compound; space group; functional; elastic stiffness constant C33 [GPa]; elastic stiffness constant C44 [GPa]; Poisson's ratio (Hill); longitudinal sound velocity vl (polycrystalline) [km s⁻¹]; transverse acoustic velocity vT in polycrystalline form [km s⁻¹]; θD^el [K]
Cu3InSe4; I-42m; PBEsol; 82.00; 23.03; 0.395; 3.970; 1.651; 199.3